DFT results

Within HSE06 + SOC, In0.125Al0.875N/Al0.75Ga0.25N on Al0.3125Ga0.6875N(0001) (remark: this method failed a lab check: barrier for holes) is found to have a barrier height for holes going from In0.125Al0.875N to Al0.75Ga0.25N of 0.0109 eV.
Within HSE06 + SOC, the Al0.5In0.5As–Cd0.8125Hg0.1875S heterointerface on a (110) Hg0.3125Cd0.6875S substrate is found to have a barrier height for holes going from Al0.5In0.5As to Cd0.8125Hg0.1875S of 0.977 eV, a calculated bandgap of Al0.5In0.5As of 1.40 eV and a calculated bandgap of Cd0.8125Hg0.1875S of 1.73 eV.
Within HSE06 + SOC, the In0.25Al0.3125Ga0.4375N–GaN heterointerface on a (10−10) GaN substrate (remark: this method failed a lab check: barrier for holes) is found to have a barrier height for holes going from In0.25Al0.3125Ga0.4375N to GaN of -0.0748 eV.
Within HSE06 + SOC, Zn0.8125Cd0.125Mg0.0625S0.3125Te0.6875/Al0.4375Ga0.5625As0.3125Sb0.6875 on Hg0.25Mg0.75Se(110) is found to have a barrier height for holes going from Zn0.8125Cd0.125Mg0.0625S0.3125Te0.6875 to Al0.4375Ga0.5625As0.3125Sb0.6875 of -0.727 eV, a calculated bandgap of Zn0.8125Cd0.125Mg0.0625S0.3125Te0.6875 of 1.59 eV and a calculated bandgap of Al0.4375Ga0.5625As0.3125Sb0.6875 of 1.16 eV.
the Ge–MgS heterointerface on a (110) Ge substrate was studied in HSE06 + SOC, where its barrier height for holes going from Ge to MgS equals 3.32 eV, its calculated bandgap of Ge equals 0.716 eV and its calculated bandgap of MgS equals 4.53 eV.
β-Al0.25Ga1.75O3/β-In0.25Ga1.75O3 on β-Al0.75In0.5Ga0.75O3(010) was studied in a dielectric-dependent hybrid + SOC (remark: this method failed a lab check: barrier for holes), where its barrier height for holes going from β-Al0.25Ga1.75O3 to β-In0.25Ga1.75O3 equals 0.0922 eV.
Within HSE06 + SOC, the GaN–In0.0625Al0.5625Ga0.375N heterointerface on a (10−10) GaN substrate (remark: this method failed a lab check: barrier for holes) is found to have a barrier height for holes going from GaN to In0.0625Al0.5625Ga0.375N of 0.219 eV.
Within HSE06 + SOC, the In0.75Al0.25As0.3125P0.125Sb0.5625–Hg0.3125Mg0.6875Se0.25Te0.75 heterointerface on a (110) MgSe0.1875Te0.8125 substrate is found to have a barrier height for holes going from In0.75Al0.25As0.3125P0.125Sb0.5625 to Hg0.3125Mg0.6875Se0.25Te0.75 of 0.826 eV, a calculated bandgap of In0.75Al0.25As0.3125P0.125Sb0.5625 of 0.211 eV and a calculated bandgap of Hg0.3125Mg0.6875Se0.25Te0.75 of 1.56 eV.